Simulation summary

Fe4Pd4Pt5 in No. 87 by r²SCAN -> net magnetization 1.31 μ_B/atom
beta-CrPO4, opposite spins on successive (110) layers by optB88-vdW -> net magnetization 0.00 μ_B/atom
CaVO2 in No. 12 by GGA-PBEsol -> net magnetization 0.00 μ_B/atom
GdHfN2 in No. 166 by PBEsol+SOC -> net magnetization 1.70 μ_B/atom